{"compound": "NbFeGe", "space_group": "Pnma", "system": "(001) face, 10.5 Å thick layer", "method": "HSE03", "magnetic moment per atom [μB per atom]": 0.98}
{"compound": "LaVN2", "space_group": "P3121", "system": "(10-10) surface, 6.4 Å film", "method": "HSE12s", "magnetic moment per atom [μB per atom]": 0.43}
{"compound": "Pd2NiAu", "space_group": "R-3m", "method": "r²SCAN", "magnetic moment per atom [μB per atom]": 0.39}
{"compound": "Fe8Ir", "space_group": "C2/m", "method": "HSE06", "magnetic moment per atom [μB per atom]": 2.61}
{"compound": "TaRuFeAl", "space_group": "F-43m", "system": "(110) face, 8.5 Å thick layer", "method": "HSE06", "magnetic moment per atom [μB per atom]": 0.17}
{"compound": "VCrRuGa", "space_group": "F-43m", "system": "(110) face, 4.2 Å thick layer", "method": "PBEsol", "remark": "doubtful", "magnetic moment per atom [μB per atom]": 0.56}
{"compound": "Fe5Co6Si", "space_group": "Immm", "method": "r²SCAN", "magnetic moment per atom [μB per atom]": 2.10}
{"compound": "Sn2NiF6", "space_group": "P-3", "system": "(10-10) face, 20.3 Å thick layer", "method": "HSE03", "magnetic moment per atom [μB per atom]": 0.22}